DFT results

When MgRh$_{2}$B in Pmma is calculated with r²SCAN, the plasma energy is 5.18 eV, the rms electron group velocity at E$_{F}$ is 6.66 ×10⁵ m/s, the λ × ρ$_{0}$ is 12.6 ×10⁻¹⁶ Ω m², the lowest plasma frequency ω$_{p}$ is 4.48 eV, the maximum Drude plasma frequency is 6.06 eV and the ρλ along the most favorable axis is 9.30 ×10⁻¹⁶ Ω m².

When Cs2Sb2B2O7 in P-3m1 is calculated with r2SCAN shifted to the HSE06 gap, the ordinary refractive index at 589 nm is 1.98 and the index of refraction along c at a wavelength of 589 nm is 1.83.

When MnPdPtZn in I$\bar{4}$m2 is calculated with r²SCAN, the formation energy from the elements is -0.65 eV/atom.

We ran r2SCAN+U on SrNiTi(PO$_{4}$)$_{3}$ in R3 and found that its C$_{11}$ is 93.0 GPa, its C$_{12}$ is -5.6 GPa, its C$_{13}$ is 44.3 GPa, its C$_{33}$ is 191 GPa, its C$_{44}$ is 60.2 GPa and its C$_{14}$ is -9.4 GPa.